Computed values

CCSD(T)//ωB97X-D3(BJ) run on gas-phase ion-pair formation e⁻ + C3H8 → nPr⁺ (rearranged) + H⁻ + e⁻, parent molecule: propane (remark: not checked against measurements) finished: thermochemical threshold at 0 K = 10.85 eV
ωB97M-V//ωB97X-D3(BJ) run on dissociative (e,2e) ionization of gas-phase SiH₂(OH₂) to H₂O⁺ and neutral SiH₂ (remark: not checked against measurements) finished: thermochemical threshold at 0 K = 13.06 eV
CCSD(T)//ωB97X-D3(BJ) run on gas-phase dissociative ionization e⁻ + SnH3(OiPr) → SnH2(OiPr) + H⁺ + 2 e⁻ (remark: not checked against measurements) finished: thermochemical threshold at 0 K = 16.75 eV
B2GP-PLYP-D3(BJ)//ωB97X-D3(BJ) run on gas-phase dissociative ionization e⁻ + GaMe2(PH3) → GaMe2 + PH3⁺ + 2 e⁻ (remark: not checked against measurements) finished: thermochemical threshold at 0 K = 10.00 eV
ωB97M-V//ωB97X-D3(BJ) run on gas-phase dissociative ionization e⁻ + SnMe2(NMe2) → SnMe2 + NMe2⁺ + 2 e⁻ (remark: not checked against measurements; a ground state's spin is unsure; the ion is taken intact, though it has a lower isomer) finished: thermochemical threshold at 0 K = 10.36 eV
B2GP-PLYP-D3(BJ)//ωB97X-D3(BJ) run on gas-phase dissociative electron attachment e⁻ + CrCp → Cr + Cp⁻ (remark: not checked against measurements) finished: thermochemical threshold at 0 K = 0.68 eV
PBE0-D3(BJ)//ωB97X-D3(BJ) run on gas-phase dissociative ionization e⁻ + 1-C4H8 → allyl⁺ + CH3 + 2 e⁻, parent molecule: 1-butene, allyl: allyl radical finished: thermochemical threshold at 0 K = 11.23 eV
ωB97M-V//ωB97X-D3(BJ) run on dissociative ionization of gas-phase As₂H₄ by electron impact to give AsH₂AsH⁺ + H + 2e⁻, parent molecule: diarsane finished: thermochemical threshold at 0 K = 11.23 eV
ωB97M-V//ωB97X-D3(BJ) run on gas-phase electron-impact dissociative ionization C₂H₅ + e⁻ → CH₃CH⁺ (rearranged) + H + 2e⁻, parent molecule: ethyl radical (remark: not checked against measurements) finished: thermochemical threshold at 0 K = 11.77 eV
ωB97M-V//ωB97X-D3(BJ) run on dissociative ionization of gas-phase WCl₅(OH₂) by electron impact to give WCl₄(OH₂)⁺ + Cl + 2e⁻ (remark: not checked against measurements) finished: thermochemical threshold at 0 K = 10.38 eV
B2GP-PLYP-D3(BJ)//ωB97X-D3(BJ) run on gas-phase dissociative electron attachment e⁻ + n-C6H14 → nPr⁻ + nPr, parent molecule: hexane (remark: not checked against measurements) finished: thermochemical threshold at 0 K = 3.76 eV
PBE0-D3(BJ)//ωB97X-D3(BJ) run on the gas-phase dissociative electron attachment e⁻ + BH2I → BHI + H⁻ (remark: not checked against measurements) finished: thermochemical threshold at 0 K = 3.66 eV
ωB97M-V//ωB97X-D3(BJ) run on the gas-phase dissociative electron attachment e⁻ + NbF4Cl → NbF4⁻ + Cl (remark: not checked against measurements) finished: thermochemical threshold at 0 K = 1.87 eV
B2GP-PLYP-D3(BJ)//ωB97X-D3(BJ) run on gas-phase dissociative ionization e⁻ + Au(PMe3) → Au⁺ + PMe3 + 2 e⁻ (remark: not checked against measurements) finished: thermochemical threshold at 0 K = 10.71 eV
r²SCAN-D4//ωB97X-D3(BJ) run on electron-impact ion-pair formation from gas-phase SiFBrI giving SiFBr⁺ and I⁻ (remark: not checked against measurements) finished: thermochemical threshold at 0 K = 8.23 eV
B2GP-PLYP-D3(BJ)//ωB97X-D3(BJ) run on gas-phase dissociative ionization e⁻ + IrCp(C2Me2)(CO) → IrCp(C2Me2)⁺ + CO + 2 e⁻, C2Me2: 2-butyne (remark: not checked against measurements) finished: thermochemical threshold at 0 K = 8.43 eV
CCSD(T)//ωB97X-D3(BJ) run on process GeClBr(g) + e⁻ → GeBr(g) + Cl⁺(g) + 2e⁻ (remark: not checked against measurements) finished: thermochemical threshold at 0 K = 16.87 eV
ωB97M-V//ωB97X-D3(BJ) run on the gas-phase dissociative ionization e⁻ + PH2 → PH⁺ + H + 2 e⁻ (remark: not checked against measurements) finished: thermochemical threshold at 0 K = 13.27 eV
ωB97M-V//ωB97X-D3(BJ) run on gas-phase ion-pair formation e⁻ + Hf(NEtMe)2 → Hf(NEtMe)⁺ + NEtMe⁻ + e⁻ (remark: not checked against measurements) finished: thermochemical threshold at 0 K = 9.03 eV
r²SCAN-D4//ωB97X-D3(BJ) run on the gas-phase ion-pair formation e⁻ + AlH(NEtMe) → Al(NEtMe)⁺ + H⁻ + e⁻ (remark: not checked against measurements) finished: thermochemical threshold at 0 K = 8.93 eV
CCSD(T)//ωB97X-D3(BJ) run on gas-phase dissociative ionization e⁻ + SnMe2Et → SnMe2⁺ + C2H5 + 2 e⁻ (remark: not checked against measurements) finished: thermochemical threshold at 0 K = 9.25 eV
ωB97M-V//ωB97X-D3(BJ) run on gas-phase ion-pair formation e⁻ + SiCl2(NEtMe) → SiCl(NEtMe)⁺ + Cl⁻ + e⁻ (remark: not checked against measurements) finished: thermochemical threshold at 0 K = 7.48 eV
B2GP-PLYP-D3(BJ)//ωB97X-D3(BJ) run on gas-phase dissociative electron attachment e⁻ + CF3CH=CF2 → CF2=CH + CF3⁻, parent molecule: 1,1,3,3,3-pentafluoropropene (remark: not checked against measurements) finished: thermochemical threshold at 0 K = 3.04 eV
ωB97M-V//ωB97X-D3(BJ) run on formation of the Co(OAc)⁺/OAc⁻ ion pair in electron collisions with free Co(OAc)₂ molecules (remark: not checked against measurements) finished: thermochemical threshold at 0 K = 8.95 eV